Computed values

In the lab, unstrained GaSe (hexagonal, P63/mmc) shows an electron mass of 0.5 m_e (in the basal plane). r²SCAN predicts that δ-GaSe (+1% uniaxial strain along [11-20]) has a mean electron effective mass of 0.14 m_e.
PBE predicts that Mn2FeNi3 (Pmmm) (-3% uniaxial strain along [100]) has a net magnetic moment of 0.98 μB/atom.